DFT results

[r2SCAN with spin–orbit coupling + Boltzmann transport with a constant relaxation time] C40 NbSi2 in P6222, r2SCAN structure (remark: the same calculation in r2SCAN missed its lab check on Hall coefficients for a constant mean free path; the mean Hall coefficient's sign depends on the scattering that is assumed): ordinary weak-field Hall coefficient at 295 K (negative if electron-like) (field along a) = -2.07 ×10⁻¹⁰ m³/C, ordinary weak-field Hall coefficient at 295 K (negative if electron-like) (field along c) = 2.93 ×10⁻¹⁰ m³/C, ordinary weak-field Hall coefficient at 295 K (negative if electron-like) (averaged over directions) = -0.404 ×10⁻¹⁰ m³/C
[r2SCAN] InGaZnO4 in P2/m, interstitial F, Ga and Zn ordered in rows, charge -1: Bader charge of Ga (one atom 2.0 Å from the defect's centre) = 1.98 e, Bader charge of Zn (mean over 2 atoms 2.0 Å from the defect's centre) = 1.38 e, Bader charge of O (mean over 6 atoms 2.4 Å from the defect's centre) = -1.28 e, Bader charge of In (mean over 3 atoms 3.0 Å from the defect's centre) = 1.94 e, Bader charge of O (mean over 2 atoms 3.4 Å from the defect's centre) = -1.31 e, Bader charge of O (one atom 3.6 Å from the defect's centre) = -1.31 e
[r2SCAN+rVV10] one Au atom on suspended single-layer 1H-MoSe2 with two adjacent Se2 double vacancies, each an empty column, at its final position after adsorption: Bader charge of Au = -0.39 e, Hirshfeld moment of Au = 0.04 μB, net spin moment = 1 μB, shortest Au-Mo distance = 2.52 Å, shortest Au-Se distance = 2.57 Å
[ωB97M-V//ωB97X-D3(BJ)] electron-induced dipolar dissociation of gaseous SnCl2(OH) into SnCl2⁺ and OH⁻ (remark: not checked against measurements): thermochemical threshold energy at 0 K = 10.07 eV